Task: estimate the DFT (r2SCAN) result for RbCON₄H(011) surface (P1̄, no. 2) (outermost layer N, subsurface N and N, from the bulk band edges).
Answer: electron affinity 2.02 eV

Task: estimate the DFT (r2SCAN) result for Mg on Ga's site next to Zn on Ga's site in beta-Ga2O3 (C2/m) (remark: the host may rearrange around Mg_Ga–Zn_Ga(+1)).
Answer: binding energy (positive if they attract) (Mg_Ga(0) + Zn_Ga(+1) → Mg_Ga–Zn_Ga(+1)) 0.14 eV

Q: What does r2SCAN with HSE06 band edges give for a chromium-on-magnesium substitution in ordered Mg₀.₁₂₅Zn₀.₈₇₅Se (F4̄3m, no. 216)?
A: The emission width at 300 K (electron capture at charge +1) is 0.29 eV.

Q: What does DFT (r2SCAN) give for LaP₇(011) surface (P2₁/c, no. 14) (outermost layer a half-occupied layer of P, subsurface 2 P and LaP₂)?
A: The filled surface states above valence top is 0.62 eV, the empty surface states below conduction bottom is 0.22 eV and the tensile surface stress averaged over directions is 1.0 N/m.